According to rev-vdW-DF2 on r²SCAN+rVV10 geometries, lone Sr adatom on a suspended 1T-PtSe2 sheet, one layer thick, with a single Pt vacancy (remark: the same calculation in r2SCAN+rVV10 missed its lab check; the atom pulls one of the sheet's from its place) has an energy relative to the free atom (at the transition state for passing through) of -3.04 eV and an energy relative to an adatom on the pristine sheet (at the transition state for passing through) of -0.81 eV.

At the HSE level, a pair made of aluminum on the silicon site and a carbon-on-silicon antisite defect in zincblende SiC (3C polytype, charge 0, spin 1/2, about Cs symmetry, nucleus: C with 4 Si at 1.88 to 1.89 Å, 2.98 Å from the atom with the most spin, mean of 2 alike) shows a principal ¹³C hyperfine value (smallest in size) of 3.11 MHz, a principal ¹³C hyperfine value (middle in size) of 3.32 MHz, a principal ¹³C hyperfine value (largest in size) of 20.9 MHz and a core-polarization part of the isotropic ¹³C hyperfine coupling of -6.48 MHz.